Calculated properties

Tl4Cs4Te4SeS (P-1, triclinic) was studied in optB88-vdW (remark: doubtful: it includes the strain energy of another functional's geometry), where its enthalpy of mixing ΔH_mix from the C2/m end members Cs2Tl2Te2S and Cs2Tl2Te2Se equals 0.714 meV per atom.